At the DFT-r2SCAN level, KEuMnH6 in F-43m shows a magnetisation μ_0M of 0.54 T.

According to DFT-r2SCAN, orthorhombic La2AuIn3 in Pmm2, No. 25 has a magnetisation μ_0M of 0.029 T and a DOS spin polarization at E_F of -6 %.

According to DFT-r2SCAN, rhombohedral Ca4MnTa3N8 in R-3m, No. 166 has a magnetisation μ_0M of 0.28 T and a DOS spin polarization at E_F of 41 %.

At the DFT-r2SCAN level, trigonal Rb2Pa(PO4)2 in P-3, No. 147 shows a magnetisation μ_0M of 0.048 T.

According to DFT-r2SCAN, CuNi6S8 in R-3 has a magnetisation μ_0M of 0.12 T and a DOS spin polarization at E_F of 32 %.

At the DFT-r2SCAN level, rhombohedral Ti3Ta3Sn2 in R32, No. 155 shows a magnetisation μ_0M of 0.16 T and a DOS spin polarization at E_F of 13 %.

At the DFT-r2SCAN level, monoclinic Na2In2RhO6 in C2/m, No. 12 shows a magnetisation μ_0M of 0.081 T and a DOS spin polarization at E_F of -100 %.

At the r2SCAN+U level, monoclinic LiBaVF6 in C2, No. 5 shows a magnetisation μ_0M of 0.17 T.

At the r2SCAN+U+rVV10 level, trigonal AgCuNpCl6 in P-31c, No. 163 shows a magnetisation μ_0M of 0.16 T.

At the DFT-r2SCAN level, rhombohedral SrNi2In in R3m, No. 160 shows a magnetisation μ_0M of 0.090 T and a DOS spin polarization at E_F of -18 %.

At the DFT-r2SCAN level, TaCo4Au in F-43m shows a magnetisation μ_0M of 0.91 T and a DOS spin polarization at E_F of -76 %.

According to DFT-r2SCAN, tetragonal Sc3Co2In in P4/mmm, No. 123 has a magnetisation μ_0M of 0.14 T and a DOS spin polarization at E_F of 36 %.

At the DFT-r2SCAN level, trigonal Al2Cr4Se9 in P-3c1, No. 165 shows a magnetisation μ_0M of 0.46 T.

At the r2SCAN+U level, cubic Na3VP3O9N in P213, No. 198 shows a magnetisation μ_0M of 0.11 T.

At the r2SCAN+rVV10 level, triclinic C3H7O8Yb in P-1, No. 2 shows a magnetisation μ_0M of 0.064 T.

According to DFT-r2SCAN, tetragonal EuAmV2O8 in I-4m2, No. 119 has a magnetisation μ_0M of 0.83 T and a DOS spin polarization at E_F of 100 %.